Simulation summary

Formula & Space group & Method & Remark & Compression modulus [GPa] & measured \\
\hline
tetragonal Hf4NiAl & P4/mcc & PBEsol & - & 125 & - \\
orthorhombic Rb2Ag2CdHgSe4 & C222 & HSE06 & - & 24 & - \\
Nb2PdAl3 & P63/mmc & PBEsol & - & 168 & - \\
tetragonal RhNi2Al3 & P4/mmm & PBEsol & - & 185 & - \\
SnS2 & Fd-3m & r2SCAN & - & 45 & SnS2 (berndtite, P-3m1): bulk modulus 29 GPa (single crystal, linear P-V fit to 5 GPa, static compression) \\
MgSc4PtCu2 & R-3m & PBEsol & - & 89 & - \\
Cs2InCrI6 & Fm-3m & PBEsol & not the ground state & 18 & - \\
trigonal MnCu3Al6 & P3m1 & MACE-MPA-0 (machine-learned potential) & - & 104 & - \\
monoclinic MnNi3Ga & C2/c & PBEsol & - & 189 & - \\
Sr2Ni4Mg3Zn3 & Cmmm & r2SCAN & - & 68 & - \\
cubic BaCaY4O8 & F-43m & SevenNet-0 (machine-learned potential) & - & 103 & - \\
Co3PdNi & Cmcm & SevenNet-0 (machine-learned potential) & - & 181 & - \\